First-principles data

PBEsol ΔSCF on r2SCAN+rVV10 geometries gives a C atom (in a molecule with no bond to the surface; bonded to H, 2 C and Hf; one of 8 alike) of intact adsorbed Hf(MeCp)2Me(OMe) on non-crystalline SiO₂ carrying 4.1 OH per nm² of surface (coverage 0.69 × 10¹⁴ cm⁻²) (remark: its lab check passed, but had no case like this; one small patch, and a learned potential made the glass; the surface is metastable, as it has a lower form) a core-level C 1s binding energy (from the vacuum level of the adsorbate-free surface, calibrated to one measured line) of 290.07 eV.